Calculated properties

* In2Al2N3As (#6): DFT-LDA DOS near EF (about ±0.4 eV) 0.117 states/eV per atom
* ZrMoS4 (#59): r2SCAN+D3(BJ) DOS near EF (about ±0.4 eV) 0.538 states/eV per atom
* MgZnZr6O2 (#225): PBEsol+U DOS near EF (about ±0.4 eV) 0.920 states/eV per atom, Hill-averaged shear modulus GH 24.40 GPa, VRH Young's modulus 69.03 GPa, highest zone-center phonon frequency of the computed cell 507.0 cm-1, ν (Hill average) 0.415, longitudinal sound velocity vl (polycrystalline) 5.104 km/s
* NbZr4TiN6 (P4mm): optB88-vdW DOS near EF (about ±0.4 eV) 0.384 states/eV per atom
* Ni4Sn5Ge3 (#215), uniaxial strain ∥ [001]: +2.4%, transverse dimensions constant: DFT (PBEsol) DOS near EF (about ±0.4 eV) 0.396 states/eV per atom, strain energy 5.198 meV atom⁻¹, tension-positive uniaxial stress 3.844 GPa
* Ga4Bi3Sb (#215): DFT-LDA DOS near EF (about ±0.4 eV) 0.084 states/eV per atom, E_mix (ref. GaSb and GaBi, both F-43m) 4.706 meV atom⁻¹
* Ba3Lu2O7 (I4/mmm), +2% biaxial strain in the (110) plane: DFT-LDA DOS near EF (about ±0.4 eV) 1.000 states/eV per atom
* Sc4HfTiIr6 (#12): DFT (PBEsol) DOS near EF (about ±0.4 eV) 0.490 states/eV per atom, Hill-averaged shear modulus GH 83.67 GPa, VRH Young's modulus 219.6 GPa, highest zone-center phonon frequency of the computed cell 294.3 cm-1, E_mix (ref. Sc2HfIr3 and Sc2TiIr3, both Cmmm) 4.677 meV atom⁻¹, ν (Hill average) 0.312